Computed values

According to r2SCAN meta-GGA, Ca2TaWO6 (P21/c, no. 14) has a largest atom-resolved magnetic moment of 1.20 Bohr magnetons, a saturation magnetisation μ_0M_s of 0.00 T and an energy of the lowest non-ferromagnetic order relative to the ferromagnetic state of -88 meV per magnetic atom.
At the r2SCAN meta-GGA level, ScW (P4/nmm, no. 129) (remark: the magnetic order is undecided) shows a largest atom-resolved magnetic moment of 0.61 Bohr magnetons, a saturation magnetisation μ_0M_s of 0.24 T, an absolute DOS spin polarization at E_F of 28 % and an energy of the lowest non-ferromagnetic order relative to the ferromagnetic state of 0.0 meV per magnetic atom.
At the r2SCAN meta-GGA level, GdNi2O4 (Fd-3m, no. 227) shows a largest atom-resolved magnetic moment of 6.81 Bohr magnetons, a saturation magnetisation μ_0M_s of 1.43 T, an absolute DOS spin polarization at E_F of 100 % and an energy of the lowest non-ferromagnetic order relative to the ferromagnetic state of 10 meV per magnetic atom.
According to r2SCAN+rVV10, IrTaO5 (P21/c, no. 14) (remark: the magnetic order is undecided) has a largest atom-resolved magnetic moment of 0.19 Bohr magnetons, a saturation magnetisation μ_0M_s of 0.00 T, an absolute DOS spin polarization at E_F of 0.00 % and an energy of the lowest non-ferromagnetic order relative to the ferromagnetic state of -4 meV per magnetic atom.
At the r2SCAN meta-GGA level, Sc4ZrN2 (P3m1, no. 156) (remark: the magnetic order is undecided) shows a largest atom-resolved magnetic moment of 0.35 Bohr magnetons, a saturation magnetisation μ_0M_s of 0.10 T, an absolute DOS spin polarization at E_F of 11 % and an energy of the lowest non-ferromagnetic order relative to the ferromagnetic state of 1 meV per magnetic atom.
At the r2SCAN meta-GGA level, Sr2Fe3PoO6 (Fmm2, no. 42) shows a largest atom-resolved magnetic moment of 3.50 Bohr magnetons, a saturation magnetisation μ_0M_s of 0.00 T and an energy of the lowest non-ferromagnetic order relative to the ferromagnetic state of -445 meV per magnetic atom.
According to DFT (PBEsol), La12Fe6Sn (Im-3, no. 204) has a largest atom-resolved magnetic moment of 1.26 Bohr magnetons, a saturation magnetisation μ_0M_s of 0.05 T, an absolute DOS spin polarization at E_F of 19 % and an energy of the lowest non-ferromagnetic order relative to the ferromagnetic state of -6 meV per magnetic atom.
At the r2SCAN+U level, BaYNiO4 (Pmmm, no. 47) (remark: the magnetic order is undecided) shows a largest atom-resolved magnetic moment of 1.44 Bohr magnetons, a saturation magnetisation μ_0M_s of 0.13 T, an absolute DOS spin polarization at E_F of 100 % and an energy of the lowest non-ferromagnetic order relative to the ferromagnetic state of 1 meV per magnetic atom.